Computed values

Crystal & Symmetry & Method & Formation energy [eV per atom] \\
\hline
MnAu3Sn4 & Cmce & DFT (r2SCAN) & -0.1 \\